Simulation summary

AlCoLiV (space group F4̄3m), +1.2% biaxial strain in the (001) plane | PBEsol | lowest optical phonon at the zone centre (negative if imaginary) 232.4 cm⁻¹
K₂PRb (space group Fm3̄m) | r2SCAN | lowest optical phonon at the zone centre (negative if imaginary) 75.35 cm⁻¹
GeSSc₂ (space group P6₃/mmc) | HISS | lowest optical phonon at the zone centre (negative if imaginary) 68.79 cm⁻¹
Al₄As₄InP (space group R3m), +1% biaxial strain in the (0001) plane | r2SCAN | lowest optical phonon at the zone centre (negative if imaginary) 44.22 cm⁻¹
Br₆Cu₂Sn (space group R3̄), at 2 GPa | HSE06+D3 | lowest optical phonon at the zone centre (negative if imaginary) 40.51 cm⁻¹
BiGaInP (space group Cc) | PBEsol | lowest optical phonon at the zone centre (negative if imaginary) 37.62 cm⁻¹
ilmenite-type LiNbO₃ (space group R3̄) | r2SCAN+D3(BJ)-ATM | lowest optical phonon at the zone centre (negative if imaginary) 175.7 cm⁻¹ | mean electronic relative permittivity 4.183 | long-wavelength refractive index (mean over directions) 2.045 | birefringence (extraordinary less ordinary index) -0.387; vs measured: LiNbO3 (R3c): electronic permittivity 4.5 (single crystal, at 1060 nm, square of refractive index at 1.06 um), refractive index 2.286 (single crystal, n0), size of the birefringence 0.09 (single crystal, at 589 nm)
CuNb₈ (space group I4/mmm) | GFN1-xTB (tight binding) | lowest optical phonon at the zone centre (negative if imaginary) 54.35 cm⁻¹